Calculated properties

DD-PBE0 on HSE06 geometries gives Au on Si's site in β-Si3N4 (space group P63/m) (charge 0, spin 1/2, about C1 symmetry, nucleus: N with 3 Si at 1.73 to 1.74 Å, 2.67 Å from the atom with the most spin) (remark: the ground state is unsure) an isotropic ¹⁴N hyperfine coupling a of 3.73 MHz, an axial ¹⁴N hyperfine coupling b (A∥ = a + 2b) of 1.72 MHz, a quadrupole coupling eQVzz/h of ¹⁴N of -2.22 MHz and a net spin on the atom (in its Voronoi cell) of 0.029 electrons.